DFT results

| Crystal | Case | Functional | Remark | ε_vert(+1 → +2) − E_VBM(monolayer WSe2) [eV] | E(q = +2, geometry of q = +1) − E(q = +2, relaxed geometry) [eV] | Configuration coordinate displacement ΔQ for the +2/+1 transition [amu^½ Å] |
|---|---|---|---|---|---|---|
| an O vacancy near the interface of amorphous Al2O3 on monolayer WSe2 | 3.8 Å into the amorphous Al2O3 from interface 2, at a site bonded to 3 Al | HSE06+D3(BJ) | one site in one model; one charge is only metastable; not converged with the cell's size; a lower structure may be missing; this method missed its lab check; includes rebonding | -0.52 | 2.66 | 9.5 |